Simulation summary

Ni3Pd3CoMn (space group #115), (001) biaxial strain, ε_∥ = -3%, ε_⊥ = 0; PBE; density of states within about 0.2 eV of the Fermi level 1.062 states/eV per atom; spin polarisation near the Fermi level -63.06 %; largest spin moment on one atom 3.693 μB; energy relative to the unstrained cell 30.38 meV/atom; mean in-plane stress, positive in tension -13.23 GPa
InTe (space group #187); PBE+D3 (remark: doubtful: it includes the strain energy of another functional's geometry); formation energy -0.34 eV per atom; vs experiment: InTe (I4/mcm): formation enthalpy = -17.2 kcal/mol (298 K)
GaScO3 (space group #161), lattice parameters set to ScAlO3 values; PBEsol; static dielectric constant 14.4
TiSnS2Se2 (space group #156); rVV10 (remark: without LO-TO splitting); highest zone-center phonon 319 cm⁻¹
cubic perovskite TiBaO3, -0.8% biaxial strain parallel to (001); PBEsol; energy relative to the unstrained cell 1.991 meV/atom; mean in-plane stress, positive in tension -2.942 GPa
MoSeTe, sheet; r2SCAN (remark: doubtful); electron affinity 3.61 eV
Pt3TeO6 (space group #146); PET-OMat-S (machine-learned potential); lowest optical phonon at the zone centre (negative if imaginary) -41.56 cm⁻¹
WMoTe4 (space group P21/m); LDA (remark: doubtful: it includes the strain energy of another functional's geometry); formation energy -0.19 eV per atom